DFT results

monoclinic RbBaPdS7 (space group C2/m, no. 12) was studied in r²SCAN+rVV10, where its volume equals 25.6 Å³ per atom.

Within r²SCAN+U, orthorhombic MnGaAlO4 (space group Imma, no. 74) is found to have a formation energy of -2.51 eV per atom.